Calculated properties

Calculations on Ag2Ca (space group #74) (-1.5% (010) biaxial strain) with DFT-HSE06 yield a computed bandgap energy of 0.00 eV.